1. Nb₈Pd [I4/mmm]: DFT (PBEsol) DOS within ~0.4 eV of E_F 0.899 states/eV per atom
2. γ-Ni₃₁Si₁₂, V_{Ni}⁰ (site 2 of 8), 43-atom supercell: hybrid DFT (HSE06) DOS within ~0.4 eV of E_F 0.390 states/eV per atom
3. AgIn₃Rh₂Y₃ [P6̄2m]: DFT (r2SCAN) DOS within ~0.4 eV of E_F 0.566 states/eV per atom
4. Mg3Hf2TaN6 [C2/m], neutral O interstitial, 36-atom cell: SOGGA DOS within ~0.4 eV of E_F 0.091 states/eV per atom
5. Fe3Ge [Fm-3m], Ni substituting for Ge, 1 in 8: r2SCAN+rVV10 DOS within ~0.4 eV of E_F 0.800 states/eV per atom, electron spin polarization in an energy window around E_F -53.97 %, net magnetic moment of the simulation cell (spin only) 59.49 μ_B, highest spin magnetic moment among all atomic sites 2.719 μ_B
6. As₄AuLa₂Ni₃ [P4̄m2]: OFR2 DOS within ~0.4 eV of E_F 0.462 states/eV per atom
7. B₁₅Ga₃OP₁₇ [P31m]: DFT-LDA DOS within ~0.4 eV of E_F 0.080 states/eV per atom
8. B₂Ir₂LaN [I4/mmm]: HSEsol DOS within ~0.4 eV of E_F 0.114 states/eV per atom
9. MgCd5Hg2Te8 [Pm], neutral Te vacancy (site 1 of 8), 32-atom cell: DFT (PBEsol) DOS within ~0.4 eV of E_F 0.217 states/eV per atom
10. BaGa₄Ir₂Pd [R3̄m], V_{Pd}⁰, 32-atom supercell: hybrid DFT (HSE06) DOS within ~0.4 eV of E_F 0.323 states/eV per atom
11. Pt₄Rh [R3̄m]: HSE12s DOS within ~0.4 eV of E_F 1.087 states/eV per atom
12. ordered Ag₂CuAl₃.₅In₀.₅ [Cm], large pair separation: DFT (r2SCAN) DOS within ~0.4 eV of E_F 0.319 states/eV per atom, pair binding energy (negative = bound) -0.140 eV
13. HfZr17Zn3N3 [P1]: optPBE-vdW DOS within ~0.4 eV of E_F 0.861 states/eV per atom
14. AuCu3-type Tl₃Y [Pm3̄m]: DFT (r2SCAN) DOS within ~0.4 eV of E_F 0.449 states/eV per atom
15. MgO₄RhZn [Imma], Al_{Zn}, 1 out of 4: DFT (PBEsol) DOS within ~0.4 eV of E_F 0.536 states/eV per atom, electron spin polarization in an energy window around E_F -6.84 %, net magnetic moment of the simulation cell (spin only) 0.691 μ_B, highest spin magnetic moment among all atomic sites 0.177 μ_B
16. Al₅Cu₃Ir₂ [C2/m], V_{Al}⁰ (next to 5 Al, 4 Cu and 2 Ir), 30-atom supercell: DFT (r2SCAN) DOS within ~0.4 eV of E_F 0.326 states/eV per atom
17. AuCuHfTi [P4mm]: AM05 DOS within ~0.4 eV of E_F 0.565 states/eV per atom
18. Heusler AlCu₂Ti, substitutional vanadium on the Ti site, 12.5% V-doped: hybrid DFT (HSE06) DOS within ~0.4 eV of E_F 0.281 states/eV per atom, electron spin polarization in an energy window around E_F 6.56 %, net magnetic moment of the simulation cell (spin only) 2.141 μ_B, highest spin magnetic moment among all atomic sites 2.484 μ_B
19. Ti3Si [Cmcm]: mBEEF (remark: doubtful: the cell's symmetry or starting geometry may have kept it from a lower structure) DOS within ~0.4 eV of E_F 0.941 states/eV per atom
20. Mo₃Se₂Te₆Ti [P3m1], S_{Te} (site 1 of 6), 1 out of 18: DFT (r2SCAN) DOS within ~0.4 eV of E_F 0.231 states/eV per atom
21. CoGaIrV [F4̄3m], Au_{Co}, 1 out of 8: AM05 DOS within ~0.4 eV of E_F 0.773 states/eV per atom, electron spin polarization in an energy window around E_F 35.72 %, net magnetic moment of the simulation cell (spin only) 15.55 μ_B, highest spin magnetic moment among all atomic sites 1.387 μ_B
22. RuNiSi [Pnma]: DFT-LDA DOS within ~0.4 eV of E_F 0.817 states/eV per atom
23. Ge7Si5C4 [P1]: GFN1-xTB (tight binding) DOS within ~0.4 eV of E_F 0.169 states/eV per atom
24. inverse Heusler CoFe₂Ge, Cd_{Ge}, 1 out of 8: DFT (r2SCAN) DOS within ~0.4 eV of E_F 0.633 states/eV per atom, electron spin polarization in an energy window around E_F -35.16 %, net magnetic moment of the simulation cell (spin only) 46.66 μ_B, highest spin magnetic moment among all atomic sites 2.791 μ_B